First-principles data

Compound; Symmetry; expt.; Functional; B_0 [GPa]
Al₂GaP₂Sb; Imm2, orthorhombic; -; GGA-PBEsol; 73
MgPtScZn; F4̄3m, cubic; -; HISS; 103
Al₂GeMgN₄; I4̄, tetragonal; -; GGA-PBEsol; 181
AuMgPdZr; F4̄3m, cubic; -; PET-OMat-S (machine-learned potential); 116
SrMg2H6; P-31m; -; optPBE-vdW; 38
FeGaMn; I4mm, tetragonal; -; GGA-PBEsol; 176
B₂CoLa₂NiRh₄; I4/mmm, tetragonal; -; SevenNet-l3i5 (machine-learned potential); 149
Br₆Fr₂KY; Fm3̄m, cubic; -; GGA-PBEsol; 15
AuPbSb; F4̄3m, cubic; -; DFT-LDA; 75
Pt2AuZn3; P4/mmm; -; GGA-PBEsol; 176
CdHgS₄Zn₂; Amm2, orthorhombic; -; PET-OMat-S (machine-learned potential); 59
KAg2Sb; Fm-3m; -; GGA-PBEsol; 49
AsIn₆N₂P₃; P3m1, trigonal; -; MACE-MPA-0 (machine-learned potential); 69
Ca₂N₄SnZr; P2/m, monoclinic; -; HSE12s; 173
As₂HfSi₂Zr; P4mm, tetragonal; -; GGA-PBEsol; 134
AlIrLiZr; F4̄3m, cubic; -; HSE; 149
InAsO4; I41/a; -; GGA-PBEsol; 158
Pt2Cu3Ag3; Fmmm; -; PET-OMAD-S (machine-learned potential); 163
Ag₃CaMgSc; I4/mmm, tetragonal; -; PET-OMAD-S (machine-learned potential); 56
Sr₂Zn; I4/mcm, tetragonal; -; GGA-PBEsol; 20
Ba2InSi3; Cm; -; PET-OMat-S (machine-learned potential); 32
Sb2S2Se; R-3m; -; PET-MAD-S 1.6+D3(BJ) (machine-learned potential); 36
GaRuSc; Imma, orthorhombic; -; PET-OMat-S (machine-learned potential); 132
CdGe₂MgP₄; I4̄, tetragonal; -; GGA-PBEsol; 71
TaPt2; Immm; -; HSE; 280
Ge₃SiV₈; P422, tetragonal; -; GGA-PBEsol; 188
C₄CaCdN₄S₄; C2, monoclinic; -; GGA-PBEsol; 11
CdS₂Se₂Zn₃; Cm, monoclinic; -; Stillinger-Weber (force field); 73
AuRhTe₂; R3̄m, rhombohedral; -; r²SCAN; 77
Al₅As₃GaP₃; Pmm2, orthorhombic; -; PET-OMAD-S (machine-learned potential); 74
Ge; P4₂/mnm, tetragonal; Ge (4-coordinated, Fd-3m): bulk modulus = 75 GPa; DFT-LDA; 61
Au₂La₄O; I4/mmm, tetragonal; -; GGA-PBEsol; 75